Calculated properties

HSE03+SOC predicts that the (100) surface of Hf2CN [P4/nmm] (4.8 Å film) has a calculated band gap of 0.00 eV.
r2SCAN predicts that HfCuSi2 [P4/nmm] has a volume of 15.1 Å³ per atom.
HSE06 predicts that intermetallic HfIrNi [#11] has a volume of 15.6 Å³ per atom.
HSE06 predicts that neutral H at an interstitial site in intermetallic LaPdIn4Ga2 [#123] (32-atom supercell, elemental reference states) (remark: doubtful: it includes the strain energy of another functional's geometry) has a defect formation energy of 0.76 eV.
PBEsol+SOC predicts that Np2Pd2In [P4/mbm] (remark: not the ground state) has a density of states within about 0.4 eV of the Fermi level of 2.409 states/eV per atom, a largest spin moment on one atom of 3.234 μB and a largest orbital moment on one atom, in size of 3.472 μB.
HSE06 gives C substituting for N (site 1 of 4) in Y3Sc5N8 [C2/m] (1 in 16) a calculated widest gap near the Fermi level of 0.537 eV and a calculated gap between filled and empty levels of 0.000 eV.
r²SCAN+D3(BJ) predicts that a 2D sheet of NbOBr2 [#2] (2L) has a mean distance to the nearest neighbour of 2.227 Å, a height between the outermost atoms of 10.99 Å and a mean spacing of the layers of 6.776 Å.
PET-OMAD-S (machine-learned potential) gives ordered Cd0.125Hg0.375Mg0.5S0.25Se0.75 [#8] a shear modulus (Hill average) of 13.13 GPa, a Young's modulus (Hill average) of 36.22 GPa, a highest zone-centre vibration of the computed cell of 337.6 cm⁻¹, an energy of mixing from Cd2Mg2SSe3 and Hg2Mg2SSe3 in the P3m1 structure of -1.992 meV/atom, a Poisson's ratio (Hill average) of 0.379 and a longitudinal speed of sound in a polycrystal of 3.569 km/s.
r2SCAN predicts that Li3PTe4 [#31] has an energy of formation of -0.58 eV per atom.
TM gives a neutral Ta vacancy (next to 4 Ru and 4 Ta) in Ta3Ru [Fm-3m] (32-atom cell) a density of states within about 0.4 eV of the Fermi level of 0.782 states/eV per atom.
rVV10 predicts that bismuth chromium sulfide (BiCrS3) [#2] has a largest spin moment on one atom of 2.855 μB.
PBEsol gives a (001)-oriented film of magnesium tantalum germanide (MgTaGe) (~14 Å thick, indexed on the ordered crystal's axes) a density of states within about 0.2 eV of the Fermi level of 0.578 states/eV per atom.
PBEsol gives the (010) surface of CaAl2O4 [P21/m] (7.5 Å film) a surface energy of 1.03 J/m².
r2SCAN gives a neutral Al-on-Tl antisite defect in thallium aluminum iodide (TlAlI4) [#14] (24-atom supercell, elemental reference states) a defect formation energy of 1.93 eV.
SevenNet-0 (machine-learned potential) predicts that the (11-20) surface of Sc4PdZnGa2 [R-3m] (4.7 Å film) has a surface energy of 1.08 J/m².
HSE06+D3(BJ) predicts that Pt3SnSeS7 [#8] has a calculated widest gap near the Fermi level of 1.371 eV and a calculated gap between filled and empty levels of 1.371 eV.
BEEF-vdW gives the (100) surface plane of titanium vanadium nitride (TiVN) [#129] (7.5 Å thick) a density of states within about 0.2 eV of the Fermi level of 0.802 states/eV per atom.
SevenNet-0 (machine-learned potential) predicts that the (010) surface plane of lanthanum nickel silicide (La3Ni4Si2) [#12] (4.0 Å thick) has a surface energy of 0.96 J/m².
r2SCAN predicts that the (110) surface plane of intermetallic Ti4RuAg [#123] (6.4 Å thick) has a mean distance to the nearest neighbour of 2.660 Å, a distance between the film's outermost nuclei of 4.269 Å and a shortest distance between two atoms of 2.562 Å.
HSE06 predicts that Sn incorporated on the Ge sublattice (6-fold site) in zirconium rhodium germanide (ZrRh6Ge4) [#187] (x_Sn = 12.5%) has a density of states within about 0.4 eV of the Fermi level of 0.297 states/eV per atom.
MACE-MPA-0 (machine-learned potential) gives intermetallic Zr6PtPd [#139] an elastic constant C44 of 67.59 GPa, a Poisson's ratio (Hill average) of 0.349, a longitudinal speed of sound in a polycrystal of 4.690 km/s, a transverse speed of sound in a polycrystal of 2.260 km/s and an elastic Debye temperature of 274.9 K.
PBEsol gives intermetallic Cu6Al [#166] a density of states within about 0.2 eV of the Fermi level of 0.311 states/eV per atom.
r2SCAN predicts that nickel bismuth oxide (NiBi2O6) [#136] (remark: doubtful) has a volume of 12.5 Å³ per atom.
HSE06 gives a neutral Nb monovacancy in intermetallic Nb2RuIr9 [#123] (48-atom supercell) a density of states within about 0.4 eV of the Fermi level of 0.481 states/eV per atom.
WC gives intermetallic LaPt4Al3 [#12] a density of states within about 0.4 eV of the Fermi level of 0.302 states/eV per atom.
PET-MAD-S 1.6 (machine-learned potential) predicts that InAlBSb3 [#44] has an elastic Debye temperature of 262.3 K.
BEEF-vdW predicts that the (101) surface plane of intermetallic Mg4AgGa5 [#123] (6.0 Å thick) (remark: doubtful) has a density of states within about 0.2 eV of the Fermi level of 0.321 states/eV per atom.
revM11 predicts that Se incorporated on the Te sublattice (site 1 of 2) in ordered ZnS0.25Te0.75 [#38] (1 out of 12) has a calculated widest gap near the Fermi level of 5.972 eV and a calculated gap between filled and empty levels of 5.972 eV.
HSE06 gives ordered Mg0.5Cd0.5S0.5Se0.5 [#6] a lattice constant a of 5.897 Å, a lattice constant b of 4.181 Å, a lattice constant c of 8.360 Å, a density of 3.992 g/cm³, a mean distance to the nearest neighbour of 2.507 Å and a β of the conventional cell of 90.22 °.
r²SCAN+D3(BJ) gives a neutral Zn monovacancy (site 3 of 3) in ordered Cd0.25Zn0.75S0.25Te0.75 [#6] (32-atom supercell, elemental reference states) a defect formation energy of 2.87 eV.
r2SCAN gives Bi substituting for Pd in MoSi2-type Ti2Pd [I4/mmm] (1 in 9) a lattice constant a of 3.140 Å, a lattice constant c of 9.962 Å, a mean distance from the doped site to its 8 nearest neighbours of 2.823 Å and a change in volume per atom of 2.757 %.
OFR2 gives the (001) surface plane of tantalum vanadium carbide (Ta2V2C3) [#12] (14.9 Å thick) a density of states within about 0.2 eV of the Fermi level of 0.521 states/eV per atom.